Simulation summary

We ran TASK on a near-interface Ge vacancy in SiO2/Si0.75Ge0.25(110) (Si0.75Ge0.25 pseudomorphic to Si) (4.8 Å from interface 1 on the Si0.75Ge0.25 side, at a site with 1 Ge and 3 Si nearest neighbours) (remark: one site in one model; one charge is only metastable; the defect moves or rebonds away from this site; its rebonding leaves an atom further out short of a bond; not converged with the cell's size; the same calculation in HSE06 missed its lab check) and found that its E_t − E_v (-2/-3), Si0.75Ge0.25 is 1.08 eV and its E_t − E_v (-3/-4), Si0.75Ge0.25 is 1.23 eV.
When interstitial H near the interface of pseudomorphic Si on Si0.75Ge0.25(001) (6.8 Å on the Si side of interface 1, coordinated by 2 Si at charge +1 and by 1 Si at charge -1) is calculated with r²SCAN (remark: one site in one model; a metastable level in HSE06; its depth differs with its charge; the same calculation in HSE06 missed its lab check), the E_t − E_v (+1/0), Si0.75Ge0.25 is 0.40 eV.